{"formula": "BaScIrO6", "sg": "P312", "case": "neutral Ba interstitial, 27-atom cell", "xc": "r²SCAN", "density of states within about 0.4 eV of the Fermi level [states/eV per atom]": 0.293, "spin polarisation near the Fermi level [%]": 97.81, "net spin moment of the cell [μB]": 8, "largest spin moment on one atom [μB]": 1.197}
{"formula": "GaAl3AsP2Bi", "sg": "Cm", "xc": "PET-OMAD-S (machine-learned potential)", "shear modulus (Hill average) [GPa]": 31.54, "Young's modulus (Hill average) [GPa]": 81.33, "highest zone-centre vibration of the computed cell [cm⁻¹]": 389.8, "energy of mixing from GaAl3P3Bi and GaAl3As3Bi in the R3m structure [meV/atom]": 2.119, "Poisson's ratio (Hill average)": 0.289, "longitudinal speed of sound in a polycrystal [km/s]": 4.918}
{"formula": "monoclinic In2Ge2O7", "observed": "band gap 4.43 eV", "xc": "GW (G0W0@HSE06)", "theoretical widest gap near the Fermi level [eV]": 4.544, "theoretical gap between filled and empty levels [eV]": 4.544}
{"formula": "orthorhombic Cu2GeSe3", "xc": "HSE", "remark": "doubtful: the average over energy may be far from the value at the Fermi level itself, and can even change the other way", "density of states within about 0.4 eV of the Fermi level [states/eV per atom]": 0.048}
{"formula": "In5AlP6", "sg": "Pmm2", "case": "neutral Al_P (site 3 of 4), 24-atom cell, from the pure elements", "xc": "GGA-PBEsol", "remark": "doubtful", "formation energy [eV]": 2.6}
{"formula": "BaAgVTe3", "sg": "P2_1/m", "case": "(100) facet, 7.8 Å film", "xc": "r²SCAN", "electron affinity [eV]": 4.5}
{"formula": "NiCuAl2", "sg": "Fm-3m", "case": "(110) facet, 4.1 Å film", "xc": "HSE", "remark": "doubtful: it includes the strain energy of another functional's geometry", "surface energy [J/m2]": 1.4}
{"formula": "Ru3Rh2Co5", "sg": "P3m1", "case": "Fe substituting for Ru (site 3 of 3), 11.1% Fe", "xc": "r²SCAN", "lattice constant a [Å]": 2.620, "lattice constant c [Å]": 20.70, "mean distance from the doped site to its 12 nearest neighbours [Å]": 2.606, "change in volume per atom [%]": -0.367}
{"formula": "InAsF6", "sg": "R-3", "case": "(11-20) facet, 15.2 Å film", "xc": "r²SCAN+SOC", "electron affinity [eV]": 3.8}
{"formula": "Fe4Ni3Pt", "sg": "I4/mmm", "xc": "GGA-PBEsol", "volume [Å³/atom]": 12}
{"formula": "BaLaPd2As2", "sg": "P-3m1", "xc": "BLYP", "density of states within about 0.4 eV of the Fermi level [states/eV per atom]": 0.359}
{"formula": "YF3", "sg": "P-3c1", "case": "neutral Va_F (next to 6 F and 3 Y), 24-atom cell", "xc": "rSCAN", "net spin moment of the cell [μB]": 1, "largest spin moment on one atom [μB]": 0.191}
{"formula": "MoCu5", "sg": "R-3c", "case": "neutral Va_Cu (next to 10 Cu and 2 Mo), 36-atom cell, Cu-rich", "xc": "HSE", "remark": "doubtful: it includes the strain energy of another functional's geometry", "formation energy [eV]": 1.0}
{"formula": "Ti4Au4AlTl3", "sg": "P-43m", "xc": "GGA-PBEsol", "bulk modulus [GPa]": 117}
{"formula": "CaMgIn", "sg": "P-62m", "case": "(10-10) facet, 6.9 Å film", "xc": "GGA-PBEsol", "surface energy [J/m2]": 0.9}
{"formula": "Th2Pd2In", "sg": "P4/mbm", "case": "neutral Th_In, 30-atom cell, from the pure elements", "xc": "HSE", "remark": "doubtful: it includes the strain energy of another functional's geometry", "formation energy [eV]": 1.9}
{"formula": "HfTa4Nb5", "sg": "P4/mmm", "xc": "r²SCAN", "density of states within about 0.2 eV of the Fermi level [states/eV per atom]": 1.407}
{"formula": "NiGe2", "sg": "Fm-3m", "case": "neutral C_i, 24-atom cell, Ni-rich", "xc": "LDA", "remark": "doubtful: it includes the strain energy of another functional's geometry", "formation energy [eV]": 3.6}
{"formula": "PbSnO3", "sg": "R-3", "case": "(11-20) facet, 10.9 Å film", "xc": "HSE", "electron affinity [eV]": 2.7}
{"formula": "ScSeCl", "sg": "Pmmn", "case": "2D slab, 3 layers", "xc": "r²SCAN+D3(BJ)", "ionization potential [eV]": 6.4}
{"formula": "orthorhombic perovskite BaTiO3", "case": "As_O (next to 2 Ti), 1 in 24", "xc": "r²SCAN", "net spin moment of the cell [μB]": 1, "largest spin moment on one atom [μB]": 0.401}
{"formula": "V5Se2S2", "sg": "C2/m", "case": "(001) facet, 19.3 Å film", "xc": "HSE", "density of states within about 0.2 eV of the Fermi level [states/eV per atom]": 0.495}
{"formula": "RuIr2NiAl4", "sg": "P4mm", "case": "(110) facet, 10.5 Å film", "xc": "HSE", "density of states within about 0.2 eV of the Fermi level [states/eV per atom]": 0.260}
{"formula": "V9Ir", "sg": "C2/m", "case": "(010) facet, 4.2 Å film", "xc": "r²SCAN", "surface energy [J/m2]": 2.9}
{"formula": "CaZnGa3", "sg": "I4mm", "case": "(100) facet, 4.1 Å film", "xc": "HSE", "work function [eV]": 4.0}
{"formula": "RbNbCl6", "sg": "R-3", "case": "(11-20) surface, 9.4 Å film", "xc": "LDA", "surface energy [J/m2]": 0.1}
{"formula": "ordered Mg0.2Cd0.2Zn0.6Te", "sg": "Cm", "case": "(010) facet, 8.8 Å film", "xc": "r²SCAN", "electron affinity [eV]": 3.3}
{"formula": "Ti2PtAl3", "sg": "P6_3/mmc", "case": "(10-10) facet, 13.4 Å film", "xc": "GGA-PBEsol", "mean distance to the nearest neighbour [Å]": 2.615, "distance between the film's outermost nuclei [Å]": 12.21, "shortest distance between two atoms [Å]": 2.417}
{"formula": "RhAlIn2", "sg": "Pnma", "xc": "GGA-PBEsol", "density [g/cm³]": 7.801, "mean distance to the nearest neighbour [Å]": 2.580, "lattice constant a [Å]": 6.896, "mean distance from In to its 12 nearest neighbours [Å]": 3.064, "mean distance from Al to its 12 nearest neighbours [Å]": 3.108}
{"formula": "La2Pd3AuSb4", "sg": "C222", "case": "Si_Sb (site 2 of 3), 1 in 12", "xc": "SG4", "density of states within about 0.4 eV of the Fermi level [states/eV per atom]": 0.362}
{"formula": "AgCu4Sn", "sg": "F-43m", "case": "neutral Va_Ag, 24-atom cell", "xc": "LDA", "density of states within about 0.4 eV of the Fermi level [states/eV per atom]": 0.397}
{"formula": "Rh3Ga", "sg": "Pm-3m", "xc": "GGA-PBEsol", "formation energy [eV/atom]": -0.3}